First-principles data

pristine AlN(10-10), surface Al atom (bonded to 3 N, and to N of the adsorbate; level with the adsorbate-free surface's top heavy atom; Al-N 1.85 to 1.97 Å, Al-adsorbate N 1.95 Å) beside reacted Ta(NMe2)5 (split into C8H24N4Ta (on Al and N) and C2H6N (on Al)), surface coverage 0.59 nm⁻² / PBEsol ΔSCF on r2SCAN+rVV10 geometries (remark: its lab check passed, but had no case like this; other products may be lower) / ΔEB(Al 2p3/2) relative to the substrate line: 0.98 eV
distorted form of the adsorbate-free c-TaN(100) surface, Al atom (bonded to 2 C and Cl, and to N of the surface) of intact adsorbed AlMe2Cl, surface coverage 0.65 nm⁻² / r2SCAN ΔSCF on r2SCAN+rVV10 geometries (remark: not checked against measurements; the thin slab distorts; the surface is metastable, as it has a lower form; the slab is probably too thin, so it may be 0.4 eV off) / Al 2p3/2 CLS (reference: Al bonded to 2 C and Cl in AlMe2Cl gas, WF of the adsorbate-free surface added): -2.94 eV / initial-state part of the Al 2p3/2 shift (relative to Al bonded to 2 C and Cl in gaseous AlMe2Cl, after adding the adsorbate-free surface's work function): -0.59 eV / final-state (screening) part of the Al 2p3/2 shift (relative to Al bonded to 2 C and Cl in gaseous AlMe2Cl, after adding the adsorbate-free surface's work function): -2.35 eV
F-terminated monoclinic HfO2(001) (7.6 bridging F/nm²), Al atom (bonded to 3 Cl, and to O of the surface) of intact adsorbed AlCl3, surface coverage 0.95 nm⁻² / PBEsol ΔSCF on r2SCAN+rVV10 geometries (remark: not checked against measurements; one of several forms of this termination; the surface is metastable, as it has a lower form) / Al 2p3/2 BE shift from Al with 3 bonded Cl neighbors in AlCl3 vapor: -1.93 eV
gaseous methylaluminium (AlMe), Al atom (bonded to C), isolated-molecule calculation / all-electron r2SCAN ΔSCF on r2SCAN+rVV10 geometries (remark: its lab check passed, but lacked some of these elements) / Al 2p3/2 BE shift from Al with 3 bonded Cl neighbors in AlCl3 vapor: -1.83 eV
hydroxylated α-Al2O3(0001) surface with 5.1 terminal and 5.1 bridging OH groups per nm², surface Al atom (bonded to 3 O, and to Cl of the adsorbate; 1.7 Å below the adsorbate-free surface's top heavy atom) beside reacted BCl3 (split into BCl2 (on O) and Cl (on Al)), surface coverage 0.73 nm⁻² / PBEsol ΔSCF on r2SCAN+rVV10 geometries (remark: its lab check passed, but had no case like this; other products may be lower) / ΔEB(Al 2p3/2) relative to the substrate line: 0.07 eV
Si(100)-(2×1), with one F on each dimer atom, Al atom (in C4H10Al; bonded to 2 C, and to 2 F of the surface) of reacted AlEt3 (split into C4H10AlF (with F from the slab, on F) and C2H5 (on Si)), coverage 0.85 per nm² / r2SCAN ΔSCF on r2SCAN+rVV10 geometries (remark: not checked against measurements; other products may be lower) / Al 2p3/2 CLS (reference: Al coordinated to 3 C in a free Et3Al molecule): 0.57 eV / initial-state part of the Al 2p3/2 shift (relative to Al bonded to 3 C in gaseous AlEt3): 1.68 eV / final-state (screening) part of the Al 2p3/2 shift (relative to Al bonded to 3 C in gaseous AlEt3): -1.11 eV
α-quartz SiO2(10-10) carrying 7.6 nm⁻² of vicinal silanols, Al atom (bonded to 2 C and Cl, and to O of the surface) of intact adsorbed AlMe2Cl, surface coverage 0.76 nm⁻² / r2SCAN ΔSCF on r2SCAN+rVV10 geometries (remark: not checked against measurements) / Al 2p3/2 binding energy shift relative to Al bonded to 2 C and Cl in gas-phase AlMe2Cl: -1.40 eV / initial-state contribution to the Al 2p3/2 core-level shift relative to Al bonded to 2 C and Cl in gaseous AlMe2Cl: -0.56 eV / Al 2p3/2 CLS final-state contribution (ref. Al bonded to 2 C and Cl, gaseous AlMe2Cl): -0.84 eV